We ran PBEsol on Ti₈Hf₈C₇N₈ in R-3m and found that its E_f is -1.44 eV atom⁻¹.

We ran r²SCAN+rVV10 on LiPd2ScTe2 in I-42d and found that its magnetic moment per atom is 0.00 μ_B/atom.

We ran r2SCAN on Bi₆Au₁₁ReSb₁₂Te₆ in P3 and found that its magnetic moment per atom is 0.00 μ_B/atom.

We ran r²SCAN+U ΔSCF, scaled to measurement on calcium lutetium oxide (CaLu₂O₄) in Pnma (site: Lu) and found that its est. first 4f-to-5d transition energy of Ce(III) in absorption is 2.46 eV.

We ran r²SCAN+U+rVV10 on VO₄BFH in P-1 and found that its incompressibility is 29 GPa.

We ran r2SCAN on NaScPd2 in Fm-3m and found that its magnetic moment per atom is 0.00 μ_B/atom.

We ran HSE06 on a neutral selenium vacancy defect in HgAg₂GeSeS₃ in Cm and found that its vacancy-induced Δμ_tot is 0.00 Bohr magnetons.

When a neutral tellurium vacancy defect in In₂Sr₃Ba₆As₆Te₃ in Aem2 is calculated with r²SCAN+rVV10, the vacancy-induced Δμ_tot is 1 Bohr magnetons.

We ran r2SCAN on the (111) face of Hf₂BN in Cmcm and found that its surface energy γ is 2.09 J/m^2.

When Nb2Mo3O14 in Imm2 is calculated with r²SCAN+rVV10, the V/N is 13.2 Å³/atom.

We ran r²SCAN, against HSE06's band edges on interstitial H in Ag20Ge10OS20 in P-1 and found that its formation energy of H_i⁺ at the VBM is 0.41 eV.

When Cs2Cu4Te9 in R3 is calculated with r²SCAN+rVV10, the E_f is -0.27 eV atom⁻¹.

We ran r²SCAN+rVV10 on Na2HgSiSe4 in I-4 and found that its mass density is 4.49 g cm⁻³ and its E_coh is 3.11 eV atom⁻¹.

We ran r²SCAN+rVV10 on SnGeSbTe in R-3m and found that its mass density is 6.40 g cm⁻³, its E_coh is 3.24 eV atom⁻¹ and its electronic density of states at the Fermi level N(E_F) is 0.349 per eV per atom.

We ran r2SCAN on Mg3Ag5 in P-4m2 and found that its mass density is 7.14 g cm⁻³, its energy above the convex hull of competing phases is 20 meV atom⁻¹, its E_coh is 2.59 eV atom⁻¹ and its electronic density of states at the Fermi level N(E_F) is 0.30 per eV per atom.

When barium lead sulfide (BaPbS₂) in R-3m is calculated with HSE06 with spin-orbit coupling where it matters, at 300 K, the valence-band DOS effective mass m_d* from HSE06 is 0.80 m₀.

When the (011) surface of Ho3Cu3AlSi2 in Cmc21 is calculated with r2SCAN, the surface energy γ is 1.33 J/m^2.

When WCuGdKO₆ in P2₁ is calculated with HSE06, the V/N is 13.3 Å³/atom.

We ran r2SCAN on A15 Nb3Ge in Pm-3n (remark: the magnetic order is undecided) and found that its magnetic moment per atom is 0.13 μ_B/atom.

When lanthanum aluminum oxide (La₃AlO) in Pm-3m is calculated with r2SCAN, the surface energy of the most stable facet and termination is 0.87 J/m^2 and the work function of the most stable termination of the lowest-energy surface is 2.47 eV.

We ran r2SCAN on ZrPdSi in Pnma and found that its E_f is -1.04 eV atom⁻¹.

When Ag2In2Te3S in C2 is calculated with r2SCAN, the r2SCAN high-frequency relative permittivity is 9.02.

When HfTi2VO6 in R3 is calculated with r2SCAN, the modulus of elasticity in shear is 56 GPa and the Young's modulus E is 154 GPa.

We ran r2SCAN on lithium bismuth oxide (LiBi₃O₈) in P2 and found that its E_f is -1.03 eV atom⁻¹.